CdS [F-43m] (in shear on (111) along [1-10], other stresses relaxed) was studied in HSE06 on r²SCAN geometries (remark: the same calculation in r2SCAN missed its lab check), where its ideal shear strength (estimated at the r2SCAN peak strain) equals 2.85 GPa. The reaction Cu(HCOO)* → Cu vacancy + Cu(HCOO)(g) at a top Cu atom (originally bonded to 3 Cl) on CuCl(110) (1.60 nm² cell) was studied in r²SCAN+rVV10 (remark: not checked against measurements; the whole slab distorted, so it may not be the real surface), where its etch product desorption energy equals 3.09 eV. Within RPBE//r²SCAN+rVV10, the removal of one surface atom as HfCl4(g) on initially bare monoclinic HfO2(-111), after adsorbing 5.3 HCl per nm² (1.31 nm² cell) (remark: not checked against measurements; a rebuilt layer, which a real surface needn't reach; an upper bound) is found to have an E_removal (easiest site found, any ligands from the surface) of 2.98 eV. Within PBEsol + Kubo-Greenwood, amorphous-phase W60Si15C25 (melt-quenched, atoms at rest) (remark: the same calculation in r2SCAN missed its lab check on glasses; a learned potential made the glass) is found to have a residual resistivity ρ0 of 161 μΩ·cm. Within ωB97X-D3(BJ), the transition state of the gas-phase ligand exchange Rh(hfac)(CO)2 + AlH(CH3)2 → RhH(CO)2 + Al(hfac)(CH3)2 (singlet path, step 1 of 2; hfac: hexafluoroacetylacetonate) is found to have a distance between the Rh and O atoms whose bond is broken in the reaction of 2.05 angstrom, a Mayer bond order for the rhodium–oxygen bond that undergoes cleavage in the reaction of 0.73, a distance between the Al and H atoms whose bond is broken in the reaction of 1.61 angstrom, a Mayer bond order for the aluminum–hydrogen bond that undergoes cleavage in the reaction of 0.82, a Rh–H separation for the bond created by the reaction of 2.70 angstrom and a Rh-H MBO (bond formed on reaction) of 0.11. Within PBEsol at r²SCAN's lattice, the P–P complex (PSi–PSi) in hafnon (HfSiO4) (charge 0, C1 symmetry, local vibrational mode: the only one) (remark: its lab check passed, but had no case like this; the structure may be metastable in r2SCAN; may lie within the host's longitudinal optical band) is found to have a harmonic wavenumber of 1122 cm⁻¹. Within optB86b-vdW on r²SCAN geometries, vacancy-assisted Bi migration in MoSi2 [I4/mmm] (on Si's site, paired with a vacancy of Si) (remark: the same calculation in r2SCAN missed its lab check; may not be converged with the cell's size) is found to have an activation energy of diffusion at a fixed vacancy concentration of -0.12 eV. Within r²SCAN+rVV10, the reaction W(CO)6 → W(CO)5* + CO* (dissociative adsorption) on unpassivated Ir(111) surface (1.02 nm² cell) (remark: this method missed its lab check on barriers; a barrierless path may exist; a higher saddle may lie on the way; other bonds change too) is found to have an activation barrier relative to the start of the reaction pathway of 0.13 eV, an ETS relative to separated reactants of -3.24 eV and a backward reaction barrier of 0.14 eV. An O atom (bonded to 3 In and 1 Ga; 3.52 Å from the defect) at an O vacancy holding one H (charge -1; as H on metal; the missing O was bonded to 1 In and 2 Ga; nearest metals In at 1.8 Å, Ga at 1.8 Å, Ga at 2.4 Å, Zn at 2.8 Å and In at 2.9 Å) in amorphous indium gallium zinc oxide with an atomic ratio of In:Ga:Zn = 2:3:1 was studied in HSE06 on r²SCAN geometries (remark: such values missed their lab check; a learned potential made the glass; metals trap two of the electrons, and in HSE06 such forms are almost never as stable as charge +1), where its ¹⁷O NMR quadrupolar coupling parameter C_Q equals 2.80 MHz. Mn on the Si site (MnSi) in Ti3SiC2 [P63/mmc] was studied in optB86b-vdW on r²SCAN geometries, where its magnetic moment on the Mn atom equals 2.80 μ_B. Within RPBE on rescaled rev-vdW-DF2 geometries, Si-terminated PtSi(011) with subsurface interstitial B (axes b < a < c, 1.3 B atoms/nm², most stable site up to 2.37 Å deep) (remark: the same calculation in rev-vdW-DF2 missed its lab check on pure metals; a host atom moved far off its site) is found to have an E_abs(B) vs. BH3(g) − 3/2 H2(g) (exothermic if < 0) of 1.06 eV. Within PBE0-D3(BJ)/SMD//B3LYP-D4, the aqueous cleavage of the Ge-Si bond of Ge(OH)3-SiH3 (a cluster model of SiGe) by NH2O⁻ (3 further explicit waters, etchant at 1 mol/L, associative path) (remark: this method missed its lab check; B3LYP-D4 and ωB97M-V disagree, so the saddle may be misplaced; ωB97M-V's barriers for Ge and SiGe are far above those from measured etch rates) is found to have a ΔG‡(25 °C, largest rise from reactants or any earlier minimum) of 105.7 kJ mol⁻¹ and a log10 k (Eyring, per bond, k in s⁻¹, 25 °C, 1 M etchant) of -5.7. rhenium cluster (n = 3) on a bare GaN(10-10) substrate (unreacted with the surface) was studied in rev-vdW-DF2 (remark: the same calculation in r2SCAN+rVV10 missed its lab check), where its relative energy of the upright or heaped isomer with respect to the flat-lying isomer equals 0.29 eV. Within r²SCAN ΔSCF, a Zn atom (neighbours O at 2.00, 2.02, 2.08, 2.12 and 2.13 Å; nearest metal In at 3.02 Å) in amorphous indium gallium zinc oxide with an atomic ratio of In:Ga:Zn = 4:1:1 (defect-free, quenched sample 7) (remark: not checked against measurements; a learned potential made the glass) is found to have a Zn 2p binding energy relative to the average for zinc in the defect-free film of -0.36 eV. Within r²SCAN on r²SCAN+rVV10 geometries, γ-InSe (R3m) doped with Cd on 6.25% of the In sites (1.1×10²¹ cm⁻³) (bulk layered crystal, periodic array of neutral dopants, site beside 3 Se and 1 In (in its layer's lower half, along z), at the undoped r2SCAN+rVV10 lattice, site symmetry 3m, no spin-orbit coupling) (remark: the same calculation in HSE06 missed its lab check; another form is close in energy, and other methods may prefer it) is found to have an optical band gap widening of 0.665 eV. one Sc atom on a free-standing 1H-MoTe2 sheet with an isolated Mo vacancy was studied in r²SCAN+rVV10 (remark: this method missed its lab check), where its Eb at the lowest-energy site, relative to the free atom (positive = bound) equals 8.85 eV, its ETS − E_free atom for penetration through the sheet equals -4.32 eV, its most favorable site energy measured from bulk scandium equals -4.65 eV, its relative energy of the pass-through transition state (zero: Sc atom in its bulk) equals -0.12 eV, its most favourable site energy, adatom on the perfect sheet taken as zero equals -6.99 eV and its transition-state energy for passing through the sheet, relative to an adatom on the pristine sheet equals -2.46 eV. The C–C complex (CAl–CAl) in sapphire (Al2O3) (charge +3, spin 1/2, about C1 symmetry, nucleus: O with 4 Al at 1.87 to 2.05 Å, 2.47 Å from the atom with the most spin) was studied in HSE06, where its ¹⁷O Fermi contact term equals -18.6 MHz, its uniaxial hyperfine constant b of the oxygen-17 nucleus (A∥ = a + 2b) equals -23.1 MHz, its ¹⁷O quadrupole coupling constant equals 0.91 MHz, its ηQ equals 0.87, its spin density integrated over the atom's Voronoi cell equals 0.131 electrons and its s contribution to the site's PAW-sphere spin magnetisation equals 0.003 electrons. Within HISS, antisite N on the B sublattice (NB) in cubic BN (net spin 0 μB at charge 0 and 1 μB at charge -1) (remark: a lower electronic state was found; from an extrapolated curve; such values missed their lab check) is found to have an energy released on relaxing charge state -1 from the equilibrium geometry of charge state 0 to its own of 2.80 eV and a SHR in charge state -1, from the geometry of charge state 0 of 34. Within harmonic transition-state theory on optB88-vdW//rev-vdW-DF2, the reaction Ni(tmeda)* → Ni(CH3N(CH2)CH2CH2N(CH3)CH3)* + H* on Al-terminated Ni2Al3(10-11) (tmeda: tetramethylethylenediamine) (remark: the same calculation in rev-vdW-DF2 missed its lab check on barriers) is found to have a log10 of the forward rate coefficient in s⁻¹ at 200 °C of -0.7, a log10 of the forward rate coefficient in s⁻¹ at 300 °C of 1.6, a log10 of the forward rate coefficient in s⁻¹ at 400 °C of 3.3 and a lg(k_rev/s⁻¹) at 300 °C, site-normalised, unit coverages of -2.5. Within r2SCAN, an O atom (bonded to 1 Ga and 2 Zn; 3.07 Å from the defect) at an O vacancy (charge 0; the missing O was bonded to 1 Ga and 2 Zn; nearest metals Ga at 1.5 Å, Zn at 1.6 Å, Zn at 1.8 Å, Zn at 2.9 Å and Zn at 3.8 Å) in amorphous Ga-Zn oxide (Ga:Zn = 1:1) (remark: not checked against measurements; a learned potential made the glass; with the core hole its sign may differ) is found to have a ΔEB(O 1s, initial state) with respect to the pristine-film O average of -0.28 eV and an O 1s binding energy shift without final-state effects, relative to the same atom in the absence of the defect of 0.05 eV. The band of the C-H stretch of CH bonded to two C and two Mo (the higher in wavenumber of 2 such; one mode per cell) at the reacting site after the step C5H5* → C5H4* + H* (earlier: Cp is adsorbed alone) on bare Mo(110) (1.1 nm² cell) was studied in r²SCAN+rVV10 (remark: the product may have lower forms), where its average bond length for the stretching mode equals 1.106 angstrom and its Cartesian force constant of the bonded pair projected onto the bond axis equals 27.2 eV/Å². Within r²SCAN with semicore states, a Ga atom (bonded to 5 O at 1.85 to 2.03 Å) (the higher in coupling of 2 such) in amorphous phase of InGaZnO4 (3 K/ps quench) (defect-free, quenched sample 6) (remark: such values missed their lab check; a learned potential made the glass; the sign means little, as η is near 1) is found to have a ⁷¹Ga quadrupolar coupling constant C_Q of -17.3 MHz. Within ωB97M-V/SMD//B3LYP-D4 with no outer waters, Rh(C2H3N3)(H2O)5³⁺ (aq) (octahedral, singlet, ligand bound by 1 ring N, protonated at ring N; ligand, in any protonation state: 1,2,4-triazole) is found to have an ε_HOMO of -10.959 eV, a LUMO energy (may be a diffuse state) of -0.722 eV, an implicit solvation energy of -1790.8 kJ mol⁻¹ and a dipole moment about the center of mass of 4.41 D. a free-standing (001) film of 6 cation layers cut from polar orthorhombic (Pca21) ZrO2 (polar axis c, 1×2 cell, with 2 × (OH⁻ added on the positive face and H⁺ added on the negative face), doped with 2 Sm for Zr and 1 O vacancy per 53 Å² cell, dopants in the middle layers) was studied in LDA on r²SCAN+rVV10 geometries (remark: not checked against measurements; the doped film is only metastable; includes a rearrangement of a face; sensitive to the arrangement of H; its sign can depend on which middle layer the dopants took), where its change in the vacuum level difference across the slab relative to the undoped slab (positively polarised face minus negatively polarised face) equals -1.35 eV.